With PBEsol on HSE06 geometries, we obtain for interstitial Hf (charge +2; 1.0 Å into the amorphous SiO2 from the interface; nearest its centre are Hf at 0.0 Å, O at 2.0 Å and O at 2.0 Å) in a stack of monoclinic HfO<sub>2</sub>(001) slab supported on non-crystalline SiO<sub>2</sub> (remark: atoms' shifts narrowly missed their lab check; one small model of the interface; includes a wider rearrangement of the stack; atoms move off their sites) a defect-induced initial-state Si 2p core-level shift for one atom 3.7 Å from the defect center of 0.19 eV, a defect-induced O 1s core-level binding energy shift (initial-state approximation, single atom at 3.7 Å from the defect centre, lower-valued of 2 groups there) of 0.97 eV, a defect-induced ΔE<sub>B</sub>(O 1s) (initial state, one atom 3.7 Å from the defect center, higher of 2 distinct values there) of 1.96 eV and a defect-induced initial-state O 1s core-level shift for one atom 3.8 Å from the defect center of 0.58 eV. With PBEsol on HSE06 geometries, we obtain for a Si dangling bond (backed by three Si) (charge 0; spin moment 1 μB; 0.7 Å into the Si from the Si/SiO2 interface at the channel's lower face; nearest its centre are Si at 0.0 Å, Si at 2.3 Å and Si at 2.3 Å) in a stack of Si(001)-supported HfO<sub>2</sub>/SiO<sub>2</sub> containing Al dopants (remark: atoms' shifts narrowly missed their lab check; one small model of the interface) a defect-induced initial-state Si 2p core-level shift for one atom 0.0 Å from the defect center of 0.32 eV, a mean defect-induced chemical shift of the silicon 2p binding energy (initial state, 2 atoms at 2.3 Å from the defect centre) of 0.08 eV, a defect-induced initial-state Si 2p core-level shift for one atom 2.4 Å from the defect center of 0.04 eV, a defect-induced initial-state O 1s core-level shift for one atom 3.3 Å from the defect center of -0.01 eV, a mean defect-induced chemical shift of the silicon 2p binding energy (initial state, 2 atoms at 3.4 Å from the defect centre) of 0.04 eV and a mean defect-induced chemical shift of the oxygen 1s binding energy (initial state, 3 atoms at 3.6 Å from the defect centre) of 0.01 eV. With PBEsol on HSE06 geometries, we obtain for a Si vacancy (charge 0; 8.8 Å into the Si from the interface; nearest its centre are Si at 2.0 Å, Si at 2.0 Å and Si at 2.0 Å) in a stack of SiO<sub>2</sub>/Si(001) (model 3) (remark: atoms' shifts narrowly missed their lab check; one small model of the interface) a defect-induced initial-state Si 2p binding-energy shift averaged over 2 atoms 2.0 Å from the defect center (lower-valued of 2 site types at that distance) of 0.38 eV, a mean initial-state Si 2p core-level shift (CLS) in binding energy due to the defect for 2 atoms at 2.0 Å from its centre (higher in value of 2 inequivalent sets there) of 0.55 eV, a defect-induced initial-state Si 2p binding-energy shift averaged over 3 atoms 3.5 Å from the defect center (lower-valued of 2 site types at that distance) of 0.24 eV, a defect-induced ΔE<sub>B</sub>(Si 2p) (initial state, one atom 3.5 Å from the defect center, higher of 2 distinct values there) of 0.29 eV, a defect-induced initial-state Si 2p binding-energy shift averaged over 3 atoms 3.8 Å from the defect center (lower-valued of 2 site types at that distance) of -0.14 eV and a mean initial-state Si 2p core-level shift (CLS) in binding energy due to the defect for 4 atoms at 3.8 Å from its centre (higher in value of 2 inequivalent sets there) of -0.08 eV. Calculations on interstitial H (charge -1; 2.5 Å into the 4H-SiC from the interface at the Si face (0001) of 4H-SiC; nearest its centre are H at 0.0 Å, Si at 1.7 Å and Si at 1.8 Å) in a stack of SiO2 on the polar faces of 4H-SiC with PBEsol on HSE06 geometries (remark: atoms' shifts narrowly missed their lab check; one small model of the interface) yield a defect-induced initial-state Si 2p core-level shift for one atom 1.7 Å from the defect center of -0.67 eV, a mean defect-induced chemical shift of the silicon 2p binding energy (initial state, 2 atoms at 1.8 Å from the defect centre) of -0.49 eV, a defect-induced initial-state Si 2p core-level shift for one atom 1.9 Å from the defect center of -0.48 eV, a mean defect-induced chemical shift of the carbon 1s binding energy (initial state, 3 atoms at 2.2 Å from the defect centre) of -0.68 eV, a defect-induced C 1s core-level binding energy shift (initial-state approximation, single atom at 2.3 Å from the defect centre, lower-valued of 2 groups there) of -0.69 eV and a mean initial-state C 1s core-level shift (CLS) in binding energy due to the defect for 2 atoms at 2.3 Å from its centre (higher in value of 2 inequivalent sets there) of -0.54 eV.